Calculations on Ba2Ag2SeTeH2 (space group P4mm) with SCAN yield a hole effective mass mh* harmonically averaged over directions of 0.696 mₑ. Calculations on B2 BaTe (biaxial ε∥ = -1%, (001) plane) with LDA yield a calculated energy gap of 0.66 eV.